Computed values

orthorhombic ordered AgTe0.5S0.5 (space group Cmc2_1, orthorhombic), positive charge carriers (holes) by HSE06+SOC => Seebeck coefficient at 600 K and a carrier concentration of 1e+18 cm⁻³ -46 uV/K, Seebeck coefficient at 600 K and a carrier concentration of 1e+19 cm⁻³ -38 uV/K, Seebeck coefficient at 600 K and a carrier concentration of 1e+20 cm⁻³ 36 uV/K, Seebeck coefficient at 600 K and a carrier concentration of 1e+21 cm⁻³ 33 uV/K
monoclinic SrCaSn2Te4 (space group P2/m, monoclinic) by r2SCAN+rVV10 => average on-site harmonic force constant for strontium 70 N/m, average on-site harmonic force constant for calcium 53 N/m, average on-site harmonic force constant for tin 42 N/m, average on-site harmonic force constant for tellurium 60 N/m